Calculated properties

r2SCAN+rVV10 predicts that magnesium tungstate [No. 15] (600 K) has a median free path (heat carriers) of 10 nm, a median speed (heat carriers) of 2.6 km/s and a median lifetime (heat carriers) of 3.5 ps.

r²SCAN gives NaAlW2O8 [C2/c] (at 300 K) a lattice thermal conductivity (a) of 2.6 W/(m K), a lattice thermal conductivity (b) of 1.8 W/(m K) and a lattice thermal conductivity (c) of 1.1 W/(m K).